a wurtzite-type AlN(0001) capacitor with Si-terminated NiSi2(001) electrodes at zero bias (8 cation planes thick, fluorite-type NiSi2 strained to fit the film, abrupt single-domain model, at the interface that the polarization points away from) was studied in r2SCAN+rVV10 (remark: not checked against measurements; an electrode reconstructed), where its interfacial N–Si contact density (N in the film, Si in the electrode) equals 12.0 per nm², its closest N(film)···Si(electrode) contact equals 1.84 Å, its average N(film)–Si(electrode) bond length equals 1.88 Å, its interfacial Al–Si contact density (Al in the film, Si in the electrode) equals 4.0 per nm², its closest Al(film)···Si(electrode) contact equals 2.70 Å and its average Al(film)–Si(electrode) bond length equals 2.71 Å.